With DD-PBE0, we obtain for interstitial O in amorphous InGaZnO4 of low density (5.53 g/cm³) (mean over sites) (remark: a learned potential made the glass; not checked against measurements, and a related check on crystals missed) a (0/2-) transition level below the conduction band of 1.57 eV and a (0/2-) transition level above the valence band of 2.05 eV.